crystal	symmetry	functional	min. optical phonon freq. at Γ (imag. as negative) [1/cm]
Ni₂HfGe₂ (nickel hafnium germanide)	P4/nmm, #129	PBEsol	64.62